{"compound": "Nb3MoRu5Co3", "space_group": "Pmm2", "system": "+2% uniaxial strain along [001], other dimensions held", "method": "DFT (PBE)", "nearest-neighbor distance averaged over all atoms [Å]": 2.656, "shortest Nb nearest-neighbour distance [Å]": 2.592, "maximum distance from Nb to its first-shell neighbors [Å]": 2.965}
{"compound": "1T-FeCl2", "system": "-3% biaxial strain in the (0001) plane, other dimensions held", "method": "rev-vdW-DF2", "nearest-neighbor distance averaged over all atoms [Å]": 2.424, "shortest Cl nearest-neighbour distance [Å]": 2.424, "maximum distance from Cl to its first-shell neighbors [Å]": 2.424}